{"formula": "a-Ga₂O₃", "case": "O atom (bonded to 3 Ga at 1.87 to 1.91 Å) (the lower in coupling of 2 such), melt-quench model no. 4, without defects", "xc": "r2SCAN with semicore states", "remark": "such values missed their lab check; a learned potential made the glass", "C_Q(¹⁷O) [MHz]": 5.09}
{"formula": "F⁻ production by DEA to gas-phase MoO₂F₂ with MoO₂F as the neutral fragment", "xc": "PBE0-D3(BJ)//ωB97X-D3(BJ)", "remark": "not checked against measurements", "0 K thermochemical threshold energy [eV]": 2.32}
{"formula": "AlH₂⁻ + CF₃ dissociation channel of gas-phase AlH₂(CF₃)⁻", "xc": "ωB97M-V//ωB97X-D3(BJ)", "remark": "not checked against measurements", "E_diss at 0 K [eV]": 3.33}
{"formula": "MgCl₂ in its bulk form", "sg": "R-3m", "case": "etch reaction MgCl2(s) + en(g) → MgCl2(en)(g) (en = ethylenediamine)", "xc": "ωB97M-V//r2SCAN+rVV10", "remark": "only r2SCAN+rVV10 has a lab check's verdict", "overall reaction energy per removed atom [eV]": 0.44}
{"formula": "zircon-type hafnium(IV) silicate", "case": "vacancy on the Si sublattice, N↑ − N↓ equivalent to 3 μB at q = +1 and 2 μB at q = 0", "xc": "hybrid DFT (HSE06)", "remark": "the same atoms are lower as another defect; the spin is unsure", "trap level Et − Ev (+1/0) [eV]": 1.60, "donor ionization energy (+1/0) [eV]": 5.64}
{"formula": "perovskite SrTiO3 with 3 Ba for Sr in 4 formula units", "case": "lowest arrangement found, (111) film clamped to the lattice of SrRuO3, space group Pm, pseudocubic axes a ≤ b ≤ c", "xc": "PBEsol on r2SCAN+rVV10 geometries", "remark": "not checked against measurements; for one orientation of the dopants", "avg. Ba Born effective charge (BEC, aa component) [e]": 2.78, "average Born effective charge of Ba along the b axis [e]": 2.79, "site-averaged BEC of Ba along c [e]": 2.79, "avg. Sr Born effective charge (BEC, aa component) [e]": 2.61, "average Born effective charge of Sr along the b axis [e]": 2.60, "site-averaged BEC of Sr along c [e]": 2.60}
{"formula": "5 Rh atoms clustered on an α-cristobalite SiO₂(101) surface having 4.9 single surface hydroxyls (one OH per Si) per nm²", "case": "most stable flat-lying geometry", "xc": "r2SCAN+rVV10", "minimum Rh-Rh interatomic distance in the cluster [Å]": 2.38, "distance to the nearest surface O atom [Å]": 2.11, "Q_Bader of the cluster [e]": 0.04, "cluster net spin magnetic moment from Hirshfeld analysis [Bohr magnetons]": 6.9, "adhesion energy relative to the free cluster frozen in its supported geometry (positive = bound) [eV]": 2.25}
{"formula": "Ru2Si", "sg": "Pnma", "case": "Si vacancy", "xc": "PBEsol + dilute-defect thermodynamics", "remark": "the same calculation in r2SCAN missed its lab check on diffusion in compounds", "Arrhenius formation energy at 300 °C at exact stoichiometry [eV]": 2.93, "effective formation energy at 300 °C with 0.2 at.% excess Ru [eV]": 2.24, "effective formation energy at 300 °C with 0.2 at.% excess Si [eV]": 3.62}